Computed values

compound, space group, system, method, lowest zone-centre optic mode frequency (negative when imaginary) [cm⁻¹]
anti-ThCr2Si2-type La2BiO2, -, "+3.38% shear, axes [001] and [100]", PET-OMAD-S (machine-learned potential), 42.87
GeBiTe3, R-3, +4.5% uniaxial strain along [1-100], r2SCAN+D3(BJ), 30.92